| Compound | Symmetry | System | experimental value | Method | Remark | Result |
|---|---|---|---|---|---|---|
| CaAgSi3 | I4mm | - | - | DFT-PBEsol | - | lowest optical phonon frequency at Γ (imaginary shown as negative) 95.08 cm^-1; phonon-limited basal-plane resistivity at 300 K 17.38 μΩ·cm; e-ph resistivity at 300 K (I ∥ c) 83.18 μΩ·cm; dimensionless electron–phonon coupling λel-ph 0.629; electron mean free path at 300 K 7.432 nm |
| B2BaMgO6Sr | Cm, #8 | - | - | DFT-PBEsol | - | lowest optical phonon frequency at Γ (imaginary shown as negative) 83.25 cm^-1; mean high-frequency relative permittivity 3.386; direction-averaged n(0) 1.840 |
| AlAu2 | P6_3/mmc, #194 | - | - | DFT-r2SCAN | doubtful: it relaxed to a cell whose proportions differ from the given one's by over 8% | lowest optical phonon frequency at Γ (imaginary shown as negative) 52.87 cm^-1 |
| AsGa3N4 | R3m, #160 | - | - | PET-OMat-S (machine-learned potential) | - | lowest optical phonon frequency at Γ (imaginary shown as negative) 45.15 cm^-1 |
| Br6InRb2Sc | R-3, #148 | - | - | DFT-r2SCAN | - | lowest optical phonon frequency at Γ (imaginary shown as negative) 24.96 cm^-1; mean high-frequency relative permittivity 3.547; direction-averaged n(0) 1.883 |
| Ge2Si2WZr | P4mm, #99 | - | - | DFT-PBEsol | - | lowest optical phonon frequency at Γ (imaginary shown as negative) 129.3 cm^-1; phonon-limited basal-plane resistivity at 300 K 20.90 μΩ·cm; e-ph resistivity at 300 K (I ∥ c) 35.16 μΩ·cm; dimensionless electron–phonon coupling λel-ph 0.506; electron mean free path at 300 K 8.813 nm |
| 10H-SiC | P3m1 | at 4 GPa | SiC (hexagonal (synthetic moissanite), P63mc) at ambient pressure: size of the birefringence = 0.043 (single crystal, at 589 nm); SiC (phase not stated) at ambient pressure: electronic permittivity = 6.5, refractive index = 2.7 | DFT-r2SCAN | - | lowest optical phonon frequency at Γ (imaginary shown as negative) 94.34 cm^-1; mean high-frequency relative permittivity 6.571; direction-averaged n(0) 2.563; linear birefringence (e-ray index minus o-ray index) 0.044 |
| ordered SrS0.2Se0.8 | I4/mmm, #139 | at 1 GPa | - | PET-MAD-S 1.6 (machine-learned potential) | - | lowest optical phonon frequency at Γ (imaginary shown as negative) 44.78 cm^-1 |
| Ca5O6V | C2/m, #12 | +2% uniaxial strain along [010], other dimensions held | - | MACE-MPA-0 (machine-learned potential) | not the ground state | lowest optical phonon frequency at Γ (imaginary shown as negative) 170.4 cm^-1 |
| MgCdSSe | P3m1 | - | - | DFT-r2SCAN | - | lowest optical phonon frequency at Γ (imaginary shown as negative) 59.05 cm^-1; directionally averaged lattice thermal conductivity κL at 300 K 9.749 W/mK; phonon thermal conductivity perpendicular to the c-axis at 300 K 10.86 W/mK; lattice contribution to the c-axis thermal conductivity at 300 K 7.524 W/mK; lattice thermal conductivity (κxx + κyy + κzz)/3 at 300 K with one isotope per element 10.09 W/mK |
| MoN3Sc | Pmc2_1, #26 | - | - | DFT-PBEsol | - | lowest optical phonon frequency at Γ (imaginary shown as negative) 96.99 cm^-1 |
| γ′-Ni3Al | Pm-3m | +1.2% biaxial strain in the (110) plane | - | DFT-r2SCAN | - | lowest optical phonon frequency at Γ (imaginary shown as negative) 210.2 cm^-1 |
| SiZn2 | Fm-3m, #225 | -1% biaxial strain in the (001) plane | - | PET-MAD-S 1.6 (machine-learned potential) | - | lowest optical phonon frequency at Γ (imaginary shown as negative) 124.0 cm^-1 |
| EuLaPo2 | P4/mmm, #123 | - | - | HSEsol | - | lowest optical phonon frequency at Γ (imaginary shown as negative) 38.81 cm^-1 |
| Bi2CuO6V | C2/m, #12 | - | - | PET-OMat-S (machine-learned potential) | - | lowest optical phonon frequency at Γ (imaginary shown as negative) -68.78 cm^-1 |
| ordered Ga0.25Al0.75Sb0.75As0.25 | Pmm2, #25 | +1.5% biaxial strain in the (100) plane, other dimensions held | - | PBE0-1/3 | - | lowest optical phonon frequency at Γ (imaginary shown as negative) 69.05 cm^-1 |
| Ba2As | I4/mmm | -1.5% biaxial strain in the (100) plane | - | DFT-HSE06 | - | lowest optical phonon frequency at Γ (imaginary shown as negative) -35.80 cm^-1 |
| Freon 13 | Cmc2_1, #36 | at 8 GPa | - | r2SCAN+D3(BJ) | - | lowest optical phonon frequency at Γ (imaginary shown as negative) 67.76 cm^-1 |
| Cd2SnGeP4 | I-4 | +2.4% biaxial strain in the (100) plane | - | DFT-r2SCAN | - | lowest optical phonon frequency at Γ (imaginary shown as negative) 63.05 cm^-1 |
| Ni5Ta | F-43m, #216 | +2.4% uniaxial strain along [111] | - | PET-MAD-S 1.6 (machine-learned potential) | - | lowest optical phonon frequency at Γ (imaginary shown as negative) 95.08 cm^-1 |
| CRuTiW | P-6m2, #187 | - | - | SevenNet-l3i5 (machine-learned potential) | - | lowest optical phonon frequency at Γ (imaginary shown as negative) 45.87 cm^-1 |
| TiCu2Ga | P4/mmm | - | - | DFT (LDA) | - | lowest optical phonon frequency at Γ (imaginary shown as negative) 129.0 cm^-1 |
| Cr2Zn | I4/mmm, #139 | - | - | DFT (LDA) | not the ground state; doubtful | lowest optical phonon frequency at Γ (imaginary shown as negative) 83.08 cm^-1 |
| ordered In0.4Ga0.6N | I-4m2, #119 | - | - | GFN1-xTB (tight binding) | - | lowest optical phonon frequency at Γ (imaginary shown as negative) 64.25 cm^-1 |
| AlAs4B3 | R3m, #160 | at 10 GPa | - | DFT-r2SCAN | - | lowest optical phonon frequency at Γ (imaginary shown as negative) 68.37 cm^-1 |
| Fe2Ni | Cmmm, #65 | - | - | MACE-MPA-0 (machine-learned potential) | - | lowest optical phonon frequency at Γ (imaginary shown as negative) 137.9 cm^-1 |
| AlGaMn | P4_2/mmc, #131 | - | - | HSE12s | doubtful | lowest optical phonon frequency at Γ (imaginary shown as negative) -40.95 cm^-1 |
| BrHIY | P6_3mc, #186 | - | - | PET-OMAD-S+D3(BJ) (machine-learned potential) | - | lowest optical phonon frequency at Γ (imaginary shown as negative) 20.04 cm^-1 |
| chalcopyrite cadmium tin diphosphide | I-42d, #122 | +4.5% shear strain between [110] and [001] | - | DFT-PBEsol | - | lowest optical phonon frequency at Γ (imaginary shown as negative) 55.84 cm^-1 |
| PtRu | R-3m, #166 | - | - | DFT-r2SCAN | - | lowest optical phonon frequency at Γ (imaginary shown as negative) 58.20 cm^-1 |
| rock-salt tantalum(IV) carbide | - | +3% uniaxial strain along [111], other dimensions held | - | N12 | - | lowest optical phonon frequency at Γ (imaginary shown as negative) 555.6 cm^-1 |
| ClLuO4Sb2 | P4/mmm, #123 | +1.6% biaxial strain in the (100) plane | - | DFT-r2SCAN | - | lowest optical phonon frequency at Γ (imaginary shown as negative) 65.32 cm^-1; mean high-frequency relative permittivity 5.422; direction-averaged n(0) 2.329 |